We ran transition-state theory on r2SCAN+rVV10 on bis(ethylcyclopentadienyl)ruthenium adsorbed on a full inhibitor layer of pentanenitrile (bound by BuCN → C5H8N* + ½ H2; 2.8 per nm²) on bare TiN(100) (1.78 nm² cell, gas at 10 Pa) (remark: not checked against measurements; with estimated vibrations) and found that its log10 θ_eq of the intact molecule at 250 °C, neglecting reactions is -6.9.